First-principles data

formula, symmetry, method, volume [Å³/atom]
Sc2Ir2B, Amm2, r2SCAN meta-GGA, 14.5
LuCu3CrTc3O12, No. 148, r2SCAN+U, 10.4
Zn2SnGeP4, I-4, r2SCAN meta-GGA, 21.2
Ni2ScNbO6, No. 2, r2SCAN+U, 10.8
pyrochlore Mn2Sc2O7, -, HSE06 hybrid DFT, 9.9
ruthenium trioxide, No. 4, r2SCAN+rVV10, 14.6
GeRuO4, No. 63, r2SCAN meta-GGA, 11.6
Bi6IrO12, R3, r2SCAN meta-GGA, 16.9
CrVWO6, P-421m, r2SCAN+U, 10.5
CsMn2SbBr2, No. 111, r2SCAN meta-GGA, 33.8
VNi3P3, Pnma, r2SCAN+rVV10, 12.2
AgMn2GaTe4, No. 5, r2SCAN+rVV10, 28.6